vdW-DF-cx run on LaScRhSi2 (space group I-4m2), neutral rhodium-on-scandium antisite (Rh(Sc)), 25-atom supercell finished: average DOS within approximately ±0.4 eV of the Fermi level = 0.445 states/eV per atom
HISS run on 4H-NbSe2 (space group P-6m2) finished: average DOS within approximately ±0.4 eV of the Fermi level = 0.613 states/eV per atom
DFT-PBEsol run on Mo2C (space group Pnnm), neutral molybdenum vacancy (V(Mo)), 24-atom supercell (remark: doubtful: the average over energy may be far from the value at the Fermi level itself, and can even change the other way) finished: average DOS within approximately ±0.4 eV of the Fermi level = 0.572 states/eV per atom
DFT-PBEsol run on ordered Ta0.25Nb0.75Ni (space group I4mm) finished: average DOS within approximately ±0.4 eV of the Fermi level = 0.676 states/eV per atom, isotropic shear modulus μ (Hill approximation) = 64.69 GPa, Young's modulus (Voigt–Reuss–Hill average) = 176.4 GPa, highest Γ-point phonon frequency of the simulation cell = 246.1 cm-1, mixing energy relative to TaNi and NbNi in the P4/nmm structure = 0.040 meV per atom, Poisson's ratio (Hill) = 0.363
DFT (r2SCAN) run on W2Rh3Zn (space group P4/mmm), neutral zinc-on-rhodium antisite (Zn(Rh)) (next to 4 Rh, 4 W and 4 Zn), 24-atom supercell finished: average DOS within approximately ±0.4 eV of the Fermi level = 0.467 states/eV per atom
N12 run on Zr3AlC2 MAX phase, gallium dopant on an aluminum site (Ga(Al)), 1 out of 6 finished: average DOS within approximately ±0.4 eV of the Fermi level = 0.314 states/eV per atom
DFT (r2SCAN) run on Zr10Ga3Sb3 (space group P-62m) finished: average DOS within approximately ±0.4 eV of the Fermi level = 0.557 states/eV per atom
hybrid DFT (HSE06) run on TaMo2Si6 (space group C222) finished: average DOS within approximately ±0.4 eV of the Fermi level = 0.219 states/eV per atom
r²SCAN+SOC run on Hf3Ta3NbC7 (space group P1), chlorine dopant on a carbon site (Cl(C)) (site 4 of 7), 1 out of 14 finished: average DOS within approximately ±0.4 eV of the Fermi level = 0.282 states/eV per atom
optB88-vdW run on γ-Nb4N3, rhenium dopant on a niobium site (Re(Nb)) (5-fold site), 1 out of 20 finished: average DOS within approximately ±0.4 eV of the Fermi level = 0.388 states/eV per atom
DFT (r2SCAN) run on Ca4InSb (space group P4/mmm), neutral indium vacancy (V(In)), 24-atom supercell finished: average DOS within approximately ±0.4 eV of the Fermi level = 0.481 states/eV per atom
BEEF-vdW run on RhNi (space group I41/amd) finished: average DOS within approximately ±0.4 eV of the Fermi level = 1.678 states/eV per atom
rMS-RPBEl run on In2CuMnS4 (space group I-42m) finished: average DOS within approximately ±0.4 eV of the Fermi level = 0.344 states/eV per atom, spin polarization around the Fermi energy = -44.03 %, highest spin magnetic moment among all atomic sites = 4.186 Bohr magnetons
DFT-PBEsol run on Au2InAl3 (space group P-4m2) finished: average DOS within approximately ±0.4 eV of the Fermi level = 0.284 states/eV per atom
AM05 run on Mg2Co3Ga (space group R-3m) finished: average DOS within approximately ±0.4 eV of the Fermi level = 0.951 states/eV per atom, spin polarization around the Fermi energy = -56.76 %, highest spin magnetic moment among all atomic sites = 1.304 Bohr magnetons
hybrid DFT (HSE06) run on Ba2Pt3PdZn4 (space group P-4m2), neutral zinc vacancy (V(Zn)) (site 1 of 3), 30-atom supercell finished: average DOS within approximately ±0.4 eV of the Fermi level = 0.235 states/eV per atom